Computed values

Calculations on Cd5Al3 (Amm2) with PET-OMat-S (machine-learned potential) yield a ΔH<sub>f</sub> of 0.13 eV atom⁻¹.